Simulation summary

Na3Ba3P2Sb (space group P-62m)
functional: r2SCAN+D4
remark: doubtful
mean electronic relative permittivity: 7.688
long-wavelength refractive index (mean over directions): 2.773

cubic magnesium zinc germanide MgZn₇Ge₄ (space group P-43m)
functional: r2SCAN
remark: doubtful: the cell and its end members may not have kept one structure
energy of mixing from Mg2Ge and Zn2Ge in the Fm-3m structure: 2.006 meV/atom